Simulation summary

ScInGa2Al2N6 in #8 was studied in PBEsol0 (remark: doubtful: it includes the strain energy of another functional's geometry), where its energy of mixing from ScGa3Al2N6 and ScIn3Al2N6 in the Cm structure equals 20.75 meV/atom.